DFT results

Within transition-state theory on r2SCAN+rVV10, the reaction O-H* + Ru(chd)(CO)3 → O-Ru(CO)3(chd·H)* (Ru(chd)(CO)3 = tricarbonyl(1,3-cyclohexadiene)ruthenium) on a-Al2O3 with an OH site density of 7.2 sites/nm² (supercell area 1.11 nm², p_gas = 10 Pa) (remark: this method missed its lab check on sticking probabilities; a lower path may exist; one patch of a glass that a learned potential made; the slab has a lower form; with estimated vibrations) is found to have a log10 of the prefactor of the reaction from the adsorbed state in s⁻¹ (250 °C) of 13.4 and a log10 of the rate constant of the reaction from the adsorbed state in s⁻¹ (250 °C) of -5.2.
The reaction Si-H* + Hf(NMe2)4 → Si-Hf(NMe2)3* + HNMe2 (Hf(NMe2)4 = tetrakis(dimethylamido)hafnium) at a full inhibitor layer of butylphosphonic acid (bound by BuPO3H2 + H* → PC4H10O3* + H2; 5.1 per nm²), less one molecule per cell, on Si(100)-(2×1) with H-Si-Si-H surface dimers (one H per dimer atom) (supercell area 1.18 nm², p_gas = 10 Pa) was studied in transition-state theory on optB88-vdW//r2SCAN+rVV10 (remark: not checked against measurements; a structure isn't fully relaxed; a surface atom is drawn up, over an unknown barrier; from a constrained structure, not a true saddle; its electronic state is in doubt; other bonds change too; the final products' energy is unknown; with estimated vibrations), where its log10 of the net rate per site in s⁻¹, ignoring competing reactions (150 °C) equals -75.7, its log10 of the net rate per site in s⁻¹, ignoring competing reactions (250 °C) equals -62.4 and its log10 of the net rate per site in s⁻¹, ignoring competing reactions (350 °C) equals -53.3.
the (110) face of Mo carrying half a monolayer of O adatoms in threefold hollows with 2×1 periodicity, following adsorptive uptake of 21.5 F per nm² (1.12 nm² surface cell) was studied in r2SCAN+rVV10 (remark: a rebuilt layer, which a real surface needn't reach), where its mean Bader charge before the modification (surface Mo bonded to 1 F of the added atoms) equals 0.62 e, its mean Bader charge after the modification (surface Mo bonded to 1 F of the added atoms) equals 0.85 e, its mean length of the intact back bonds to Mo, O before the modification (surface Mo bonded to 1 F of the added atoms) equals 2.557 Å and its mean length of the intact back bonds to Mo, O after the modification (surface Mo bonded to 1 F of the added atoms) equals 2.577 Å.
Within r2SCAN+rVV10, polar orthorhombic (Pca21) HfO2 with Ce on 12.5% of the cation sites, with the dopants filling adjacent cation planes in turn, normal to the polar phase's b axis (stress-free, Hf28Ce4O64 cell, single domain, axis 1 the long one and 3 along the polarization as counted from fluorite) (remark: not checked against measurements) is found to have an elastic constant C44 of 88 GPa, an elastic constant C55 of 89 GPa and an elastic constant C66 of 123 GPa.
Within LAK on r2SCAN geometries, an O atom (bonded to 3 In; to 4 In without the defect; 3.84 Å from the defect) at interstitial H (charge -1; as H on metal; nearest metals In at 1.7 Å, Ga at 2.9 Å, In at 2.9 Å, Ga at 3.4 Å and Ga at 3.5 Å) in a-InGaZnO4 at a low density of 5.53 g/cm³ (remark: such values missed their lab check; a learned potential made the glass; usually not the lowest form at this charge; includes a lasting rearrangement of the glass) is found to have a quadrupole coupling C_Q of ¹⁷O of 3.96 MHz.
a neighbouring pair of Se vacancies in one Se sublayer of free-standing monolayer 1T-HfSe2 was studied in rev-vdW-DF2 (remark: a further charge may be stable), where its most stable charge with Fermi level in mid gap equals 1 e.
The reaction Ru(tmm)(CO)3 → C7H5O3Ru* + H* (by C-H scission; Ru(tmm)(CO)3 = tricarbonyl(trimethylenemethane)ruthenium) at a full inhibitor layer of aniline (bound by aniline → C6H6N* + ½ H2; 2.0 per nm²), less one molecule per cell, on bare Co(0001) slab (supercell area 1.47 nm², p_gas = 10 Pa) was studied in transition-state theory on r2SCAN+rVV10 (remark: not checked against measurements; from a constrained structure, not a true saddle; other bonds change too; the inhibitors move aside, over an unknown barrier; the top may be a constrained point on the way into the layer; with estimated vibrations), where its log10 of the net rate per site in s⁻¹, ignoring competing reactions (150 °C) equals -3.4, its log10 of the net rate per site in s⁻¹, ignoring competing reactions (250 °C) equals -3.1 and its log10 of the net rate per site in s⁻¹, ignoring competing reactions (350 °C) equals -2.8.
Within r2SCAN-D4//ωB97X-D3(BJ), the vapor-phase elimination of atomic Cl from MgCl(OH) to give Mg(OH) (remark: not checked against measurements) is found to have a bond dissociation energy at 0 K of 4.73 eV.
the gas-phase reaction Si(hmds)(OMe)3 → Si(OMe)3 + hmds (hmds: bis(trimethylsilyl)amido) was studied in ωB97M-V//PBE0-D3(BJ) (remark: not checked against measurements), where its bond dissociation enthalpy at 298 K equals 518.4 kJ/mol, its Gibbs energy of reaction at 298 K and 1 bar equals 448 kJ/mol, its Gibbs energy of reaction at 500 K and 1 bar equals 400 kJ/mol and its Gibbs energy of reaction at 700 K and 1 bar equals 352 kJ/mol.
an asymmetric Σ3 (77-2)/(1 1 10) grain boundary with a [1-10] tilt axis in bcc W was studied in r2SCAN meta-GGA, where its shortest W-W distance equals 2.51 Å.
The reaction BH3(g) → BH2* + H* (dissociative adsorption) at the two atoms of one dimer (bare Ge and bare Ge) on clean strained Ge(001)-(2×1), ε∥ = −1.5% (2.48 nm² surface cell) was studied in transition-state theory on RPBE//r2SCAN+rVV10 (remark: r2SCAN+rVV10 missed its lab check on barriers), where its log10 of the rate constant of crossing the barrier in s⁻¹ (from the adsorbed state, 300 °C) equals 11.5, its log10 of the rate constant of crossing the barrier in s⁻¹ (from the adsorbed state, 400 °C) equals 11.7 and its log10 of the rate constant of crossing the barrier in s⁻¹ (from the adsorbed state, 500 °C) equals 11.9.
Within DD-r2SCAN, the point defect F_As in cubic GaAs (ground-state structure at each charge state q) is found to have a relaxation volume (charge +2, Fermi level at the valence band top) of 8.6 Å³, a relaxation volume (charge +2, Fermi level at the conduction band bottom) of 44.9 Å³, a slope of the formation energy with tensile biaxial strain in the (001) plane (charge +2, Fermi level at the valence band top, minimum over orientations) of -68 meV/%, a slope of the formation energy with tensile biaxial strain in the (001) plane (charge +2, Fermi level at the valence band top, maximum over orientations) of -2 meV/%, a slope of the formation energy with tensile strain under uniaxial stress along [110] (charge +2, Fermi level at the valence band top, minimum over orientations) of -44 meV/% and a slope of the formation energy with tensile strain under uniaxial stress along [110] (charge +2, Fermi level at the valence band top, maximum over orientations) of 42 meV/%.